LDA predicts that boron nitride (BN) (Fm-3m, cubic) has an energy relative to the P63/mmc structure of 1652 meV/atom.